formation of cyclo[C(CH3)CH2CH2CH2CH]* and H* from cyclo[C(CH3)CH2CH2CH2CH2]* on the Ir(211) facet was studied in rev-vdW-DF2 (remark: not checked against measurements), where its reaction energy (each species adsorbed separately) equals -0.98 eV. Randomly placed Si atoms on Ta sites in TaC in Fm-3m (5.8 per 100 lattice sites, or 12% of the Ta sites) was studied in PBEsol, where its root-mean-square displacement of the atoms from their lattice sites equals 0.07 Å and its largest principal strain against the perfect crystal at equal volume (in any cell, uncertain by up to 2 points) equals 0.2 %. Within ωB97M-V/SMD//B3LYP-D4, Si–Si bond breaking by F⁻ attack on SiH2(OH)-Si(SiH3)3 in water (cluster model for Si) (3 additional explicit water molecules, 1 M etchant, associative mechanism) (remark: this method missed its lab check) is found to have a Gibbs energy of the product complex relative to the separated reactants (25 °C) of -53.2 kJ/mol. Within HSE06, interstitial Ti in wurtzite AlN in P63mc (with the pure elements as reservoirs) (remark: a lower state may be missing; a hybrid suits this metal reservoir poorly; not checked against measurements) is found to have a formation energy with Fermi level at valence band top (charge 0) of 8.36 eV. wurtzite GaN with In on 8.33% of the cation sites ((0001) film at +1% biaxial strain, one quasi-random Ga44In4N48 cell) was studied in r2SCAN+rVV10 (remark: not checked against measurements), where its electromechanical coupling kt² equals 2.6 %. Within B2GP-PLYP-D3(BJ)//ωB97X-D3(BJ), the gas-phase dissociation Htriaz → CH3CHNNNHCH(CH3)2 + CH3 (parent molecule: 1,3-diisopropyltriazene) (remark: not checked against measurements) is found to have a bond dissociation energy at 0 K of 2.97 eV. a 4-atom rhodium cluster on the bare (0001) face of β-Si3N4 (lowest-energy isomer identified, without surface reaction) was studied in rev-vdW-DF2 (remark: the same calculation in r2SCAN+rVV10 missed its lab check; an atom lies within the surface; the surface is metastable, as it has a lower form), where its energy to detach one atom as an isolated adatom equals -0.24 eV. Within r2SCAN, the fcc Cu(111) / 7 atomic planes of Ta-terminated rock-salt TaN(111) / 3 atomic planes of bcc Ta(110) / fcc Cu(111) junction (listed from the bottom up, matched at 19:13:14:19 surface cells, strained by up to 3.9%, each crystal's close-packed rows turned from the last one's by 10° then 16° then 7°, the two leads aligned) (remark: this method missed its lab check; an idealized interface) is found to have a work of adhesion (between the lower Cu and the TaN) of 4.04 J/m², a work of adhesion (between the TaN and the Ta) of 5.05 J/m² and a work of adhesion (between the Ta and the upper Cu) of 3.43 J/m². Within r2SCAN+rVV10, a free-standing (10-10) film of 6 cation layers cut from wurtzite (P63mc) GaN (2×1 cell, with 2 H2O taken up on each face per 33 Å² cell) (remark: not checked against measurements) is found to have a mean bond length in cation layer 1 (counted from the surface, mean of both faces) of 1.929 Å, a mean bond length in cation layer 2 (counted from the surface, mean of both faces) of 1.948 Å and a mean bond length in cation layer 3 (counted from the surface, mean of both faces) of 1.948 Å. The reaction O-H* + Hf(NMe2)4 → O-Hf(NMe2)3* + HNMe2 (Hf(NMe2)4 = tetrakis(dimethylamido)hafnium) at a full inhibitor layer of butylamine (bound by BuNH2 + OH* → C4H10N* + H2O; 4.2 per nm²) on amorphous HfO2 with 6.7 OH/nm² (A = 1.19 nm², P = 10 Pa) was studied in transition-state theory on r2SCAN+rVV10 (remark: not checked against measurements; a surface atom is drawn up, over an unknown barrier; an unconfirmed saddle; one patch of a glass that a learned potential made; with estimated vibrations), where its Arrhenius activation energy of the reaction from the adsorbed state (250 °C) equals 2.38 eV, its log10 of the prefactor of the reaction from the adsorbed state in s⁻¹ (250 °C) equals 9.9, its log10 of the rate constant of the reaction from the adsorbed state in s⁻¹ (250 °C) equals -13.0, its log10 of the reverse rate constant in s⁻¹ (250 °C) equals 10.4 and its log10 of the reaction probability per collision (250 °C) equals -26.1. gaseous c-C4H8 (name: cyclobutane) was studied in ωB97M-V//ωB97X-D3(BJ), where its C 2p share of the orbital emptied by vertical ionization equals 80 %, its H 1s share of the orbital emptied by vertical ionization equals 17 % and its root-mean-square radius of the orbital emptied by vertical ionization equals 1.6 Å. Within LAK on r2SCAN geometries, an In atom (bonded to 6 O; 3.50 Å from the defect) at an O vacancy (charge 0; the missing O was bonded to 3 In and 1 Ga; nearest metals In at 1.7 Å, Ga at 1.8 Å, In at 2.4 Å, In at 2.6 Å and Zn at 3.3 Å) in low-density amorphous structure of InGaZnO4 at 5.53 grams per cubic centimetre (remark: such values missed their lab check, which had only other elements; a learned potential made the glass; the sign means little, as η is near 1) is found to have a quadrupole coupling C_Q of ¹¹⁵In of -203 MHz. The reaction BH3(g) → BH2* + H* (dissociative adsorption; BH2 goes to the B atom and H to the Ge atom) at the two atoms of one dimer (bare Ge and bare B) on clean Ge(001)-(2×1) (2.56 nm² supercell) was studied in r2SCAN+rVV10 (remark: this method missed its lab check on barriers; a higher saddle may lie on the way; a lower path may exist; the saddle covers only a later part of the step), where its activation barrier (from the adsorbed state) equals 0.56 eV, its transition-state energy (relative to the separated reactants) equals -1.49 eV and its reverse barrier equals 0.13 eV. Within PBE0-D3(BJ)//ωB97X-D3(BJ), the gas-phase dissociative ionization e⁻ + CF3SF5 → SF5 + CF3⁺ + 2 e⁻ (parent molecule: trifluoromethylsulfur pentafluoride) (remark: not checked against measurements) is found to have a thermochemical threshold energy at 0 K of 11.61 eV. A defect pair of a zinc-on-aluminum substitution and a hydrogen interstitial defect in α-Al2O3 in R-3c, no. 167 (charge 0, atom: Zn with 6 O at 1.85 to 2.40 Å, part of the defect) was studied in HSE06 ΔSCF on r2SCAN geometries (remark: such values missed their lab check, which had only other elements), where its core-level Zn 2p binding-energy shift (relative to Zn on Al's site at charge -1) equals 0.89 eV. Within HISS, interstitial O near the a-SiO2/a-InGaZnO4 interface (amorphous SiO2 layer, 1.6 Å away from interface 2, bonded to 2 oxygen when the charge is +2 and to 2 silicon when it is -2) (remark: one site in one model; shallow levels aren't counted; the defect moves or rebonds away from this site; its depth differs with its charge) is found to have a stable charge with the Fermi level at the VBM of amorphous InGaZnO4 of 1 e and a stable charge with the Fermi level at the CBM of amorphous InGaZnO4 of -2 e. Within ωB97M-V//ωB97X-D3(BJ), the gas-phase dissociation GeHEt2⁻ → GeHEt⁻ + C2H5 (remark: not checked against measurements) is found to have a dissociation energy at 0 K of 2.49 eV. Within optB88-vdW//r2SCAN+rVV10, the reaction Hf(NEtMe)4 → Hf(NEtMe)3* + NEtMe* (Hf(NEtMe)4 = tetrakis(ethylmethylamido)hafnium) at a full inhibitor layer of acetylacetone (enol) (bound by Hacac → C5H7O2* + ½ H2; 2.5 per nm²), less one molecule per cell, on clean Ru(0001) (surface cell area 1.57 nm²) (remark: not checked against measurements; from a constrained structure, not a true saddle) is found to have a transition-state energy (relative to the separated reactants) of -0.07 eV, an activation barrier (from the adsorbed state) of 1.39 eV and a shift of the transition-state energy by the inhibitor (inhibited less uninhibited surface, each at its best site) of 2.24 eV. A Si atom (bonded to 2 H, and to Ti of the surface) of intact adsorbed SiH2I2 on clean TiN(100) (surface coverage 0.86 nm⁻²) was studied in PBEsol ΔSCF on r2SCAN+rVV10 geometries (remark: not checked against measurements; partly dissociated, with a bond stretched by over 18%), where its core-level Si 2p3/2 binding-energy shift (relative to Si bonded to 2 H and 2 I in gaseous SiH2I2, after adding the adsorbate-free surface's work function) equals -5.29 eV. the gas-phase electron-impact dissociative ionization BeI + e⁻ → Be⁺ + I + 2e⁻ was studied in PBE0-D3(BJ)//ωB97X-D3(BJ) (remark: not checked against measurements), where its thermochemical threshold energy at 0 K equals 11.56 eV. Within HSE06 + Boltzmann transport with a constant relaxation time, Hf2CuSi4 in Cmcm, no. 63 (structure optimized with r2SCAN, axes chosen so that b > a > c) (remark: the same calculation in r2SCAN missed its lab check on Hall coefficients for a constant mean free path; a component's sign depends on the scattering that is assumed; so anisotropic that a polycrystal's value can lie far from the mean) is found to have an ordinary weak-field Hall coefficient at 295 K (negative if electron-like) (field along a) of 8.59 ×10⁻¹⁰ m³/C, an ordinary weak-field Hall coefficient at 295 K (negative if electron-like) (field along b) of -0.848 ×10⁻¹⁰ m³/C, an ordinary weak-field Hall coefficient at 295 K (negative if electron-like) (field along c) of 8.06 ×10⁻¹⁰ m³/C and an ordinary weak-field Hall coefficient at 295 K (negative if electron-like) (averaged over directions) of 5.27 ×10⁻¹⁰ m³/C. Within r2SCAN+rVV10, the etch step (*Si)SiCl3 → *SiCl + SiCl2(g) (SiCl2 leaving; once the site has reacted with 2 Cl2) on Cl-terminated Si0.5Ge0.5(100)-(2×1) surface with one Cl per dimer atom (1.22 nm² supercell) (remark: includes the strain of a crowded layer; one random arrangement of the alloy) is found to have a zero-point correction to the activation barrier of -0.03 eV and a zero-point correction to the reaction energy (to the separated products) of -0.05 eV. Within HSE06, a defect pair of a lattice vacancy and a hydrogen interstitial defect in cubic diamond (C) (lowest-energy configuration for each charge state) is found to have a relaxation volume (charge 0) of 2.4 Å³, a slope of the formation energy with tensile biaxial strain in the (001) plane (charge 0, minimum over orientations) of -169 meV/%, a slope of the formation energy with tensile biaxial strain in the (001) plane (charge 0, maximum over orientations) of -104 meV/%, a slope of the formation energy with tensile strain under uniaxial stress along [110] (charge 0, minimum over orientations) of -95 meV/% and a slope of the formation energy with tensile strain under uniaxial stress along [110] (charge 0, maximum over orientations) of -22 meV/%. an isolated system of one neutral iodine atom and one neutral rhenium atom (lowest electronic state found, interaction energy divided by the bare nuclear Coulomb repulsion) was studied in scalar-relativistic r2SCAN (remark: not checked against measurements; lacks spin-orbit coupling, which matters here), where its screening function (1.2 Å apart) equals 0.00283, its screening function (1.3 Å apart) equals 0.00204, its screening function (1.4 Å apart) equals 0.00144, its screening function (1.5 Å apart) equals 0.00101, its screening function (1.6 Å apart) equals 0.000692 and its screening function (1.8 Å apart) equals 0.000276. Within transition-state theory with Eckart tunneling on ωB97M-V//ωB97X-D3(BJ), the gas-phase ligand exchange Mo(CH2CHCH2)Cp(CO)2 + AlCl3 → MoCpCl(CO)2 + Al(CH2CHCH2)Cl2 (remark: not checked against measurements; in ωB97M-V at 300 °C it's limited by the products' separation, so only an upper bound) is found to have a log10 of the rate constant in cm³ molecule⁻¹ s⁻¹ (100 °C, high-pressure limit) of -28.0, a log10 of the rate constant in cm³ molecule⁻¹ s⁻¹ (200 °C, high-pressure limit) of -23.6, a log10 of the rate constant in cm³ molecule⁻¹ s⁻¹ (300 °C, high-pressure limit) of -20.8 and a log10 of the rate constant in cm³ molecule⁻¹ s⁻¹ (400 °C, high-pressure limit) of -18.8. the aqueous conversion of [Bi(C3H4N2)(H2O)7]³⁺ (dodecahedral, singlet, ligand bound by 1 ring N, protonated at ring N) to [Bi(C3H4N2)(H2O)5]³⁺ (pentagonal pyramidal, singlet, ligand bound by 1 ring N, protonated at ring N) (balanced by liquid water; ligand, in any protonation state: imidazole) was studied in r2SCAN-D4/SMD//B3LYP-D4 with no outer waters (remark: not checked against measurements), where its standard Gibbs energy change at 25 °C equals 10.5 kJ/mol. Within r2SCAN-D4//ωB97X-D3(BJ), the gas-phase dissociative ionization e⁻ + AlF3(thf) → AlF2(thf)⁺ + F + 2 e⁻ (thf: tetrahydrofuran) (remark: not checked against measurements) is found to have a thermochemical threshold energy at 0 K of 12.88 eV. Within HSE06+rVV10 on r2SCAN+rVV10 geometries, individual Pd atom on a free-standing 1H-MoSe2 membrane with a single-atom Mo vacancy (remark: not checked against measurements; leaving the opening costs more) is found to have a barrier to pass through the sheet from where it lands of 0.08 eV. Within harmonic transition-state theory on optB88-vdW//rev-vdW-DF2, the surface reaction MoO2Br2(ads) + AlH3(ads) → AlH3Br(ads) + MoO2Br(ads) on Mo(110) (remark: the same calculation in rev-vdW-DF2 missed its lab check on barriers; the path may rise further; only an estimate, as no saddle converged) is found to have a log10 of the forward rate constant in s⁻¹ (200 °C, per site at unit coverages) of 3.5, a log10 of the forward rate constant in s⁻¹ (300 °C, per site at unit coverages) of 5.0 and a log10 of the forward rate constant in s⁻¹ (400 °C, per site at unit coverages) of 6.1. Within HSE06-D3(BJ)//r2SCAN+rVV10, the reaction [CH3O3S]* + Ru(tmm)(CO)3 → [CH3O3S]Ru(tmm)(CO)2* + CO (Ru(tmm)(CO)3 = tricarbonyl(trimethylenemethane)ruthenium) at a full inhibitor layer of methanesulfonic acid (bound by MeSO3H + OH* → CH3SO3* + H2O; 3.4 per nm²) on amorphous SiO2 with 4.1 OH/nm² (surface cell area 1.45 nm²) (remark: not checked against measurements; one patch of a glass that a learned potential made; the slab has a lower form) is found to have a reaction energy (from the separated reactants to the adsorbed products) of 1.31 eV and a reaction energy (from the separated reactants to the separated products) of 1.47 eV. wurtzite-structure ZnO with 33.3% of its cation sites occupied by Mg (biaxially strained (-1%) (0001) film, single Zn32Mg16O48 SQS, coherent polarization reversal through the layered hexagonal phase) was studied in LDA (remark: the same calculation in r2SCAN+rVV10 missed its lab check; real films switch at far lower fields), where its intrinsic coercive field from the path's steepest slope (forward) equals 30.2 MV/cm and its intrinsic coercive field from the path's steepest slope (backward) equals 30.4 MV/cm. Within r2SCAN-D4//PBE0-D3(BJ), the gas-phase reaction Al(CH3CH(CH2)CH3)2I → Al(CH3CH(CH2)CH3)(CH3CHCH2)I + CH3 (remark: not checked against measurements) is found to have a reaction enthalpy at 298 K of 282.9 kJ/mol.